[r2SCAN+rVV10] rhombohedral MgHgSeS [R3m, rhombohedral]: mean net atomic charge of Mg from Bader analysis = 1.67 e, mean net atomic charge of Hg from Bader analysis = 0.45 e, mean net atomic charge of Se from Bader analysis = -0.74 e, mean net atomic charge of S from Bader analysis = -1.38 e
[r²SCAN] orthorhombic Cu6Zn5In [Cmmm, orthorhombic]: mean net atomic charge of Cu from Bader analysis = -0.19 e, mean net atomic charge of Zn from Bader analysis = 0.17 e, mean net atomic charge of In from Bader analysis = 0.25 e
[r²SCAN] monoclinic KCu2(SO4)2(OH)2 [C2/m, monoclinic]: mean net atomic charge of K from Bader analysis = 0.90 e, mean net atomic charge of Cu from Bader analysis = 1.36 e, mean net atomic charge of H from Bader analysis = 0.62 e, mean net atomic charge of S from Bader analysis = 4.06 e, mean net atomic charge of O from Bader analysis = -1.30 e
[r2SCAN+rVV10] tetragonal NaReO2F4 [P-421m, tetragonal]: mean net atomic charge of Na from Bader analysis = 0.91 e, mean net atomic charge of Re from Bader analysis = 3.23 e, mean net atomic charge of O from Bader analysis = -0.70 e, mean net atomic charge of F from Bader analysis = -0.69 e
[r²SCAN] monoclinic silver antimony disulfide [C2/c, monoclinic]: mean net atomic charge of Ag from Bader analysis = 0.43 e, mean net atomic charge of Sb from Bader analysis = 1.22 e, mean net atomic charge of S from Bader analysis = -0.82 e
[r2SCAN+rVV10] Sr6P2NS [P21/c]: mean net atomic charge of Sr from Bader analysis = 1.34 e, mean net atomic charge of P from Bader analysis = -2.17 e, mean net atomic charge of N from Bader analysis = -2.04 e, mean net atomic charge of S from Bader analysis = -1.64 e
[r²SCAN] orthorhombic Ni8Zn2As [Immm, orthorhombic]: mean net atomic charge of Ni from Bader analysis = -0.04 e, mean net atomic charge of Zn from Bader analysis = 0.25 e, mean net atomic charge of As from Bader analysis = -0.15 e
[r²SCAN] monoclinic NaZn(BH4)3 [P21/c, monoclinic]: mean net atomic charge of Na from Bader analysis = 0.90 e, mean net atomic charge of Zn from Bader analysis = 1.07 e, mean net atomic charge of B from Bader analysis = 1.77 e, mean net atomic charge of H from Bader analysis = -0.61 e